r2SCAN molecular dynamics predicts that the recoil ejection of ZrF from the surface of fluorinated monoclinic ZrO$_2$($\bar{1}$11) surface with 18.0 F atoms per nm² (kick along the outward surface normal applied to ZrF as a unit, bridging ligands included, 3 Zr-O, 3 Zr-F and 1 F-Zr surface bonds, Zr 2.30 Å beneath the topmost atom, 1.33 nm² supercell, T = 0 K) (remark: not checked against measurements) has an estimated kinetic energy of outward center-of-mass motion of escaped ZrF$_2$O for a recoil of 19.62 eV of 3.06 eV and an estimated kinetic energy of outward center-of-mass motion of escaped ZrF$_2$O for a recoil of 26.38 eV of 7.56 eV.